Crystal, System, Method, Total nitrogen spin population [electrons], Total oxygen spin population [electrons], Total strontium spin population [electrons], Total zirconium spin population [electrons]
baddeleyite (ZrO₂), "N_O–Sr_Zr complex, defect charge +2, S = 1/2, O position (3 × Zr, d_avg = 2.09 Å), ~C1 point symmetry", r2SCAN on HSE06 geometries, 0.63, 0.36, 0.00, 0.02